First-principles data

When the etch step (*O)3Si(CH3) + O(g) → (*O)3Si(CH2•) + OH(g) (O• taking H) on α-cristobalite SiO2(101) with 4.9 single Si-OH groups per nm² (simulation cell with a 1.63 nm² cross-section parallel to the surface) is calculated with transition-state theory on ωB97M-V//r²SCAN+rVV10 (remark: r2SCAN+rVV10 missed its lab check on barriers; semilocal DFT tends to lower or remove radicals' barriers), the log10 of the rate per vacant site in s⁻¹ for barrier crossing from the gas phase, 1 Torr and 25 °C is 2.5, the log10 of the rate per vacant site in s⁻¹ for barrier crossing from the gas phase, 1 Torr and 250 °C is 3.2, the log10 of the rate per vacant site in s⁻¹ for barrier crossing from the gas phase, 1 Torr and 600 °C is 3.6 and the log10(k/s⁻¹) from the adsorbed state at 25 °C is 8.6.

When the reaction Ge2H6(g) + H* → GeH3* + GeH4(g) (exchange with a surface group; the molecule's Ge atom gives one of its own H atoms to the leaving group, and takes the surface's) at a surface Si atom on H-covered Si(001)-2×1, strained by +3.0% in its plane (2.51 nm² cell) is calculated with transition-state theory on RPBE//r²SCAN+rVV10 (remark: not checked against measurements), the log₁₀ of the rate of crossing the barrier from the gas, per free site, in s⁻¹, at p = 1 Torr and T = 400 °C is -9.7, the log₁₀ of the rate of crossing the barrier from the gas, per free site, in s⁻¹, at p = 1 Torr and T = 600 °C is -6.7, the log₁₀ of the rate of crossing the barrier from the gas, per free site, in s⁻¹, at p = 1 Torr and T = 800 °C is -4.7 and the log₁₀ of the rate of crossing the barrier from the gas, per free site, in s⁻¹, at p = 1 Torr and T = 1000 °C is -3.4.